Simulation summary

crystal; case; method; remark; result
the aqueous cleavage of the In-O bond of In(OH)2(H2O)-OIn(OH)2(H2O) (a cluster model of In2O3) by HCl; 3 further explicit waters, etchant at 1 mol/L, its parts already together, a path on which the metal first binds the new group; ωB97M-V/SMD//B3LYP-D4; "this method missed its lab check; includes the metal's uptake of water; the metal may hold too few waters; forms with a further bridge, which can be much lower, were left out"; electronic energy of TS2 (In-O bond cleavage) relative to the separated reactants -156.0 kJ mol⁻¹
Si–O scission in SiH3-OH by HF(aq); 3 additional explicit H₂O, etchant at 1 mol L⁻¹, associative reaction path; ωB97M-V/SMD//B3LYP-D4; this method missed its lab check; "electronic energy of the transition state involving 2 hydrogen transfers (TS2) referenced to the infinitely separated reactants 2.0 kJ mol⁻¹; electronic energy ΔE of the product complex referenced to the free reactants -32.3 kJ mol⁻¹"